DFT results

HSE06 gives NaBaTi2O6 (P4/mmm) (remark: without LO-TO splitting) a highest zone-center phonon frequency of 711 cm⁻¹.
PET-OMAD-S (machine-learned potential) predicts that BaScAgS2Se (Cmcm) (remark: without LO-TO splitting) has a highest zone-center phonon frequency of 294 cm⁻¹.
r2SCAN+D3(BJ) predicts that In2S4Te (C2/m) (remark: without LO-TO splitting) has a highest zone-center phonon frequency of 353 cm⁻¹.
As measured, O2V (low-temperature phase, P21/c) has a highest zone-centre phonon of 710 cm⁻¹ (infrared-active, E perpendicular to a_m, infrared spectroscopy). PBEsol predicts that O2V (Fm-3m) (remark: without LO-TO splitting) has a highest zone-center phonon frequency of 565 cm⁻¹.
PBEsol predicts that Al2GaP2Sb (I-4m2) (+3% biaxial strain in the (001) plane) (remark: without LO-TO splitting) has a highest zone-center phonon frequency of 391 cm⁻¹.
r2SCAN predicts that Pd2ScY (Fm-3m) (on the lattice of YScCu2) (remark: without LO-TO splitting) has a highest zone-center phonon frequency of 217 cm⁻¹.
PET-OMat-S (machine-learned potential) gives Ca3NaZn2 (P4mm) (on the lattice of SrCa3Zn2) (remark: without LO-TO splitting) a highest zone-center phonon frequency of 151 cm⁻¹.
HSE06 predicts that Al2PtRu2Ti (Cmmm) (remark: without LO-TO splitting) has a highest zone-center phonon frequency of 353 cm⁻¹.
PBEsol predicts that Al2VZr (P4/mmm) (remark: without LO-TO splitting) has a highest zone-center phonon frequency of 331 cm⁻¹.
HSE03 gives AgNi2PdSn2 (Cmmm) (remark: without LO-TO splitting) a highest zone-center phonon frequency of 244 cm⁻¹.
HSE06 gives CoRu5Ta2 (I4/mmm) (at 3 GPa) (remark: without LO-TO splitting) a highest zone-center phonon frequency of 259 cm⁻¹.
MACE-MPA-0 (machine-learned potential) predicts that Mn5Rh (P-62m) (remark: without LO-TO splitting) has a highest zone-center phonon frequency of 207 cm⁻¹.